| Crystal | System | Theory | Remark | Result |
|---|---|---|---|---|
| S–Zr pair (neutral atoms, isolated) | lowest-energy state found, with respect to the isolated atoms | scalar-relativistic PBE0 | not checked against measurements | E_int at R = 1.8 Å -2.785 eV; E_int at R = 2 Å -5.302 eV |
| an isolated pair of neutral P and Cu atoms | lowest electronic state found, relative to the separate atoms | scalar-relativistic r2SCAN | not checked against measurements | E_int at R = 0.2 Å 8291.4 eV; E_int at R = 0.25 Å 5197.4 eV; E_int at R = 0.3 Å 3395.9 eV; E_int at R = 0.35 Å 2288.3 eV; E_int at R = 0.4 Å 1585.1 eV; E_int at R = 0.45 Å 1134.4 eV |
| Co–Ba pair (neutral atoms, isolated) | lowest-energy state found, with respect to the isolated atoms | scalar-relativistic CCSD(T) | not checked against measurements; less sure, as one determinant describes the pair poorly | E_int at R = 2 Å 0.589 eV |
| an isolated pair of neutral As atoms | lowest electronic state found, relative to the separate atoms | scalar-relativistic ωB97M-V | not checked against measurements | E_int at R = 1.2 Å 46.32 eV; E_int at R = 1.3 Å 28.51 eV; E_int at R = 1.4 Å 16.58 eV; E_int at R = 1.5 Å 8.614 eV; E_int at R = 1.6 Å 3.377 eV; E_int at R = 1.8 Å -1.967 eV |
| Li–Si pair (neutral atoms, isolated) | lowest-energy state found, with respect to the isolated atoms | scalar-relativistic PBE0 | not checked against measurements | E_int at R = 1.2 Å 8.352 eV; E_int at R = 1.3 Å 6.023 eV; E_int at R = 1.4 Å 4.280 eV; E_int at R = 1.5 Å 2.577 eV; E_int at R = 1.6 Å 1.217 eV; E_int at R = 1.8 Å -0.535 eV |
| Ni–Te pair (neutral atoms, isolated) | lowest-energy state found, with respect to the isolated atoms | scalar-relativistic PBE0 | not checked against measurements | E_int at R = 2.2 Å -2.528 eV |
| Ti–Sb pair (neutral atoms, isolated) | lowest-energy state found, with respect to the isolated atoms | scalar-relativistic Hartree-Fock | not checked against measurements | E_int at R = 0.6 Å 1058.9 eV; E_int at R = 0.7 Å 618.4 eV; E_int at R = 0.8 Å 387.4 eV; E_int at R = 0.9 Å 256.1 eV; E_int at R = 1 Å 174.3 eV; E_int at R = 1.1 Å 119.6 eV |
| Sb–I pair (neutral atoms, isolated) | lowest-energy state found, with respect to the isolated atoms | scalar-relativistic Hartree-Fock | not checked against measurements | E_int at R = 0.8 Å 794.0 eV; E_int at R = 0.9 Å 508.0 eV; E_int at R = 1 Å 325.0 eV; E_int at R = 1.1 Å 211.9 eV; E_int at R = 1.2 Å 141.6 eV; E_int at R = 1.3 Å 96.72 eV |
| He–Sc pair (neutral atoms, isolated) | lowest-energy state found, with respect to the isolated atoms | scalar-relativistic CCSD(T) | not checked against measurements | E_int at R = 1.2 Å 7.306 eV; E_int at R = 1.3 Å 4.883 eV; E_int at R = 1.4 Å 3.294 eV; E_int at R = 1.5 Å 2.267 eV; E_int at R = 1.6 Å 1.612 eV; E_int at R = 1.8 Å 0.927 eV |
| Zr–Sb pair (neutral atoms, isolated) | lowest-energy state found, with respect to the isolated atoms | scalar-relativistic MP2 | not checked against measurements | E_int at R = 0.4 Å 5583.1 eV; E_int at R = 0.45 Å 3983.0 eV; E_int at R = 0.5 Å 2948.5 eV; E_int at R = 0.6 Å 1707.5 eV; E_int at R = 0.7 Å 1009.5 eV; E_int at R = 0.8 Å 601.9 eV |
| Ag–Hg pair (neutral atoms, isolated) | lowest-energy state found, with respect to the isolated atoms | scalar-relativistic ωB97M-V | not checked against measurements | E_int at R = 2.6 Å -0.190 eV |
| Ti–Ag pair (neutral atoms, isolated) | lowest-energy state found, with respect to the isolated atoms | scalar-relativistic Hartree-Fock | not checked against measurements | E_int at R = 0.6 Å 999.7 eV; E_int at R = 0.7 Å 562.0 eV; E_int at R = 0.8 Å 329.2 eV; E_int at R = 0.9 Å 202.3 eV; E_int at R = 1 Å 129.1 eV; E_int at R = 1.1 Å 84.42 eV |
| Cd–Bi pair (neutral atoms, isolated) | lowest-energy state found, with respect to the isolated atoms | scalar-relativistic Hartree-Fock | not checked against measurements | E_int at R = 0.4 Å 8731.0 eV; E_int at R = 0.45 Å 6125.5 eV; E_int at R = 0.5 Å 4451.7 eV; E_int at R = 0.6 Å 2520.8 eV; E_int at R = 0.7 Å 1471.5 eV; E_int at R = 0.8 Å 883.8 eV |
| Mg–Al pair (neutral atoms, isolated) | lowest-energy state found, with respect to the isolated atoms | scalar-relativistic CCSD(T) | not checked against measurements | E_int at R = 2.4 Å 0.098 eV; E_int at R = 2.6 Å -0.205 eV |
| Zr–Te pair (neutral atoms, isolated) | lowest-energy state found, with respect to the isolated atoms | scalar-relativistic CCSD(T) | not checked against measurements; less sure, as one determinant describes the pair poorly | E_int at R = 1.4 Å 54.29 eV |
| N–Ga pair (neutral atoms, isolated) | lowest-energy state found, with respect to the isolated atoms | scalar-relativistic CCSD(T) | not checked against measurements | E_int at R = 0.9 Å 49.63 eV; E_int at R = 1 Å 29.65 eV; E_int at R = 1.1 Å 16.92 eV; E_int at R = 1.2 Å 8.915 eV; E_int at R = 1.3 Å 4.025 eV; E_int at R = 1.4 Å 1.445 eV |
| S–Br pair (neutral atoms, isolated) | lowest-energy state found, with respect to the isolated atoms | scalar-relativistic PBE0 | not checked against measurements | E_int at R = 0.2 Å 10454.1 eV; E_int at R = 0.25 Å 6430.9 eV; E_int at R = 0.3 Å 4171.6 eV; E_int at R = 0.35 Å 2851.0 eV; E_int at R = 0.4 Å 2042.3 eV; E_int at R = 0.45 Å 1511.9 eV |
| C–Si pair (neutral atoms, isolated) | lowest-energy state found, with respect to the isolated atoms | scalar-relativistic ωB97M-V | not checked against measurements | E_int at R = 0.7 Å 85.73 eV; E_int at R = 0.8 Å 54.75 eV; E_int at R = 0.9 Å 34.66 eV; E_int at R = 1 Å 20.64 eV; E_int at R = 1.1 Å 10.95 eV; E_int at R = 1.2 Å 4.578 eV |
| Sr–Bi pair (neutral atoms, isolated) | lowest-energy state found, with respect to the isolated atoms | scalar-relativistic r2SCAN | not checked against measurements | E_int at R = 0.8 Å 738.1 eV; E_int at R = 0.9 Å 460.1 eV; E_int at R = 1 Å 296.2 eV |
| P–Cs pair (neutral atoms, isolated) | lowest-energy state found, with respect to the isolated atoms | scalar-relativistic MP2 | not checked against measurements | E_int at R = 1 Å 162.7 eV; E_int at R = 1.1 Å 113.0 eV; E_int at R = 1.2 Å 78.14 eV; E_int at R = 1.3 Å 53.32 eV; E_int at R = 1.4 Å 35.93 eV; E_int at R = 1.5 Å 23.97 eV |
| Zr–Sn pair (neutral atoms, isolated) | lowest-energy state found, with respect to the isolated atoms | scalar-relativistic PBE0 | not checked against measurements | E_int at R = 1.3 Å 70.45 eV; E_int at R = 1.4 Å 47.60 eV; E_int at R = 1.5 Å 31.90 eV; E_int at R = 1.6 Å 21.02 eV; E_int at R = 1.8 Å 8.584 eV; E_int at R = 2 Å 2.342 eV |
| Ne–La pair (neutral atoms, isolated) | lowest-energy state found, with respect to the isolated atoms | scalar-relativistic r2SCAN | not checked against measurements | E_int at R = 0.5 Å 1049.1 eV; E_int at R = 0.6 Å 614.6 eV; E_int at R = 0.7 Å 374.7 eV; E_int at R = 0.8 Å 226.5 eV |
| C–Al pair (neutral atoms, isolated) | lowest-energy state found, with respect to the isolated atoms | scalar-relativistic MP2 | not checked against measurements | E_int at R = 1.3 Å 4.658 eV; E_int at R = 1.4 Å 1.700 eV; E_int at R = 1.5 Å -0.422 eV; E_int at R = 1.6 Å -1.864 eV |
| an isolated pair of neutral P and Xe atoms | lowest electronic state found, relative to the separate atoms | scalar-relativistic PBE0 | not checked against measurements | E_int at R = 0.25 Å 8492.1 eV; E_int at R = 0.3 Å 5668.0 eV; E_int at R = 0.35 Å 3873.6 eV; E_int at R = 0.4 Å 2718.1 eV; E_int at R = 0.45 Å 1975.3 eV; E_int at R = 0.5 Å 1481.7 eV |
| Na–Br pair (neutral atoms, isolated) | lowest-energy state found, with respect to the isolated atoms | scalar-relativistic CCSD(T) | not checked against measurements | E_int at R = 0.5 Å 794.5 eV; E_int at R = 0.6 Å 466.3 eV; E_int at R = 0.7 Å 273.4 eV; E_int at R = 0.8 Å 162.7 eV; E_int at R = 0.9 Å 100.7 eV; E_int at R = 1 Å 65.08 eV |
| Cl–Ca pair (neutral atoms, isolated) | lowest-energy state found, with respect to the isolated atoms | scalar-relativistic LDA | not checked against measurements | E_int at R = 1 Å 80.93 eV; E_int at R = 1.1 Å 53.16 eV; E_int at R = 1.2 Å 36.16 eV; E_int at R = 1.3 Å 24.84 eV; E_int at R = 1.4 Å 15.85 eV; E_int at R = 1.5 Å 9.385 eV |
| Al–P pair (neutral atoms, isolated) | lowest-energy state found, with respect to the isolated atoms | scalar-relativistic Hartree-Fock | not checked against measurements | E_int at R = 0.4 Å 957.2 eV; E_int at R = 0.45 Å 743.6 eV; E_int at R = 0.5 Å 554.2 eV; E_int at R = 0.6 Å 312.5 eV; E_int at R = 0.7 Å 186.7 eV; E_int at R = 0.8 Å 118.4 eV |
| Kr–Re pair (neutral atoms, isolated) | lowest-energy state found, with respect to the isolated atoms | scalar-relativistic MP2 | not checked against measurements | E_int at R = 0.6 Å 1666.8 eV; E_int at R = 0.7 Å 942.4 eV; E_int at R = 0.8 Å 567.3 eV; E_int at R = 0.9 Å 353.3 eV; E_int at R = 1 Å 223.8 eV |
| an isolated pair of neutral Rb and Re atoms | lowest electronic state found, relative to the separate atoms | scalar-relativistic PBE0 | not checked against measurements | E_int at R = 0.35 Å 9413.9 eV; E_int at R = 0.4 Å 6462.9 eV; E_int at R = 0.45 Å 4558.1 eV; E_int at R = 0.5 Å 3244.8 eV; E_int at R = 0.6 Å 1702.6 eV; E_int at R = 0.7 Å 968.0 eV |
| V–Kr pair (neutral atoms, isolated) | lowest-energy state found, with respect to the isolated atoms | scalar-relativistic PBE0 | not checked against measurements | E_int at R = 1.2 Å 56.22 eV; E_int at R = 1.3 Å 38.06 eV; E_int at R = 1.4 Å 26.03 eV; E_int at R = 1.5 Å 17.83 eV; E_int at R = 1.6 Å 12.10 eV; E_int at R = 1.8 Å 5.462 eV |
| K–As pair (neutral atoms, isolated) | lowest-energy state found, with respect to the isolated atoms | scalar-relativistic CCSD(T) | not checked against measurements | E_int at R = 2.6 Å -0.472 eV |
| Ti–Pb pair (neutral atoms, isolated) | lowest-energy state found, with respect to the isolated atoms | scalar-relativistic MP2 | not checked against measurements; lacks spin-orbit coupling, which matters here | E_int at R = 1.8 Å 5.888 eV; E_int at R = 2 Å 0.889 eV; E_int at R = 2.2 Å 0.066 eV |